DFT results

[HSE06+D3] Be3SeS2 (space group C2/m): bulk modulus K = 35 GPa
[GGA-PBEsol] Sc3PtZn3Si2 (space group P-62m): bulk modulus K = 116 GPa
[r²SCAN] CrMn2Si (space group P4/mmm): bulk modulus K = 282 GPa
[MACE-MPA-0 (machine-learned potential)] orthorhombic Pt5Ag3 (space group No. 65): bulk modulus K = 160 GPa
[AM05] cubic perovskite strontium titanate: bulk modulus K = 186 GPa; vs experiment: bulk modulus = 183 GPa (cubic, polycrystal, 293 K)
[r²SCAN] monoclinic Sc3HfO6 (space group No. 11): bulk modulus K = 204 GPa
[SevenNet-0+D3(BJ) (machine-learned potential)] rhombohedral TiSnPtS6 (space group No. 146) (remark: doubtful: it relaxed to a cell whose proportions differ from the given one's by over 8%): bulk modulus K = 43 GPa
[PET-OMat-S (machine-learned potential)] Sr3Ir2Ga4 (space group C2/m): bulk modulus K = 47 GPa
[r²SCAN] Ca3PBrCl2 (space group P4/mmm): bulk modulus K = 43 GPa
[GGA-PBEsol] Y5Ir2Sb (space group I4/mcm): bulk modulus K = 70 GPa
[GGA-PBEsol] orthorhombic Ga3AlBAs5 (space group No. 44): bulk modulus K = 79 GPa
[r²SCAN] trigonal AuInBi (space group No. 156): bulk modulus K = 69 GPa